Computed values

Compound & Symmetry & System & Functional & Result & measured \\
\hline
ordered CdS0.25Se0.25Te0.5 & #6 & - & DFT-PBE & a 7.318 Å; lattice constant b 4.470 Å; c-axis length 7.741 Å; crystallographic density Dx 5.350 g/cm³; ⟨dNN⟩ 2.668 Å; ∠(a, c) of the conventional cell 90.02 ° & - \\
Al2CNTi4 & #164 & -1.5% strain applied along the [1-100] axis & DFT-PBEsol & a 2.973 Å; c-axis length 13.62 Å; crystallographic density Dx 4.290 g/cm³; ⟨dNN⟩ 2.253 Å; minimum first-shell coordination distance d_min of Ti 2.057 Å; largest Ti–ligand distance in the first coordination shell 2.081 Å & unstrained Ti2AlC0.5N0.5 (alloy, 211 MAX phase, P63/mmc): density 4.2 g/cm³ \\
Pt2Pd4GeSi2 & Amm2 & - & DFT-PBE & a 3.625 Å; lattice constant b 11.02 Å; c-axis length 6.771 Å; crystallographic density Dx 11.60 g/cm³; ⟨dNN⟩ 2.470 Å; minimum first-shell coordination distance d_min of Pt 2.379 Å & - \\
Mg2VCr2O8 (magnesium vanadium chromium oxide) & #64 & - & PBE+U & a 5.918 Å; lattice constant b 11.80 Å; c-axis length 8.351 Å & - \\
HgBa2CuO4 (mercury barium copper oxide) & #123 & - & DFT-PBEsol & a 3.863 Å; c-axis length 9.580 Å; crystallographic density Dx 7.001 g/cm³; ⟨dNN⟩ 2.140 Å; minimum first-shell coordination distance d_min of Ba 2.702 Å; largest Ba–ligand distance in the first coordination shell 2.885 Å & a = 3.86, c = 9.5 Å (Hg-1201) \\
FPW & #187 & at 1 gigapascals & PBE+D3(BJ) & a 2.803 Å; c-axis length 12.72 Å; crystallographic density Dx 8.967 g/cm³; ⟨dNN⟩ 2.412 Å; average distance from the F site to its 3 nearest neighbors 2.299 Å & - \\
Zr2Ti2CrN5 (zirconium titanium chromium nitride) & #71 & +3% strain applied along the [100] axis & DFT-PBEsol & a 3.170 Å; lattice constant b 4.347 Å; c-axis length 15.20 Å; crystallographic density Dx 6.346 g/cm³; ⟨dNN⟩ 2.148 Å; minimum first-shell coordination distance d_min of Cr 2.170 Å & - \\
Cu2Sc2S3Se & C2 & - & DFT-PBEsol & a 12.48 Å; lattice constant b 5.503 Å; c-axis length 5.339 Å; crystallographic density Dx 3.894 g/cm³; ⟨dNN⟩ 2.334 Å; ∠(a, c) of the conventional cell 114.1 ° & - \\